Simulation summary

According to PW6B95-D3(BJ)//ωB97X-D3(BJ), a reaction intermediate of CuI + BH$_{3}$ → CuH + BH$_{2}$I (ligand exchange, gas phase) (off-pathway species, S = 0, with both reactant-side and product-side bonds) (remark: not checked against measurements) has a H(298 K) − ΣH(free reactants, 298 K) of -92.9 kJ mol⁻¹.

According to r2SCAN-D4//ωB97X-D3(BJ), the reactant complex of the gas-phase ligand exchange WH2Cp2 + Al(CH3)3 → WH2(CH3)Cp + Al(CH3)2Cp (S = 0) (remark: not checked against measurements) has a H(298 K) − ΣH(free reactants, 298 K) of -62.4 kJ mol⁻¹.